Calculated properties

α-cristobalite SiO<sub>2</sub>(101) slab with 4.9 single Si–OH groups per square nanometer of surface, reaction O-H* + SiHMe(OEt)2 → O-SiHMe(OEt)* + EtOH (first ligand exchange), periodic cell with a 1.63 nm² cross section
functional: transition-state theory on rev-vdW-DF2//r2SCAN+rVV10
remark: r2SCAN+rVV10 missed its lab check on barriers
log10 of the rate constant (s⁻¹) for reaction from the adsorbed state at 100 °C: -0.8
log10 of the rate constant (s⁻¹) for reaction from the adsorbed state at 200 °C: 2.1
log10 of the rate constant (s⁻¹) for reaction from the adsorbed state at 300 °C: 3.9
log10 of the rate constant (s⁻¹) for reaction from the adsorbed state at 400 °C: 5.3